Calculated properties

Formula  Symmetry  System  Functional  ΔH_sol(In) [eV]  Solution enthalpy ΔH_sol of In at the solid solubility limit [eV]  Relaxation volume of the In solute [Å3]
monoclinic Ir3Rh7  C2/m, No. 12  dilute In solute  r²SCAN  -0.72  0.30  4.7
orthorhombic Ru5Si3  Pbam, No. 55  dilute In solute  r²SCAN  1.00  1.32  8.1
Nb2B3  Cmcm  dilute In solute  r²SCAN  2.82  2.82  3.1
orthorhombic Pt3MoSi4  Pnma, No. 62  dilute In solute  r²SCAN  0.29  0.79  7.5
rhombohedral FeMn3Si4  R3, No. 146  dilute In solute  r²SCAN  2.05  2.05  11.9
cubic Zr6ScN8  Fm-3m, No. 225  dilute In solute  r²SCAN  1.88  1.88  2.2
tetragonal Mo3Si4  I4/mmm, No. 139  dilute In solute  r²SCAN  1.80  1.80  8.4
HfTi5C5  C2/m  dilute In solute  r²SCAN  2.64  3.34  4.9
hexagonal AgTi4C3  P63/mmc, No. 194  dilute In solute  r²SCAN  -0.99  -0.18  2.8
cubic Zr4BN3  Pm-3m, No. 221  dilute In solute  r²SCAN  4.46  5.15  2.6
HfZr3N2  P-3m1  dilute In solute  r²SCAN  1.58  2.59  3.8
orthorhombic Ir2Fe  Immm, No. 71  dilute In solute  r²SCAN  0.15  0.56  5.6
A15 Nb3Si  -  dilute In solute  r²SCAN  -0.46  -0.12  9.0
FeCo4  I4/m  dilute In solute  r²SCAN  1.03  1.03  8.5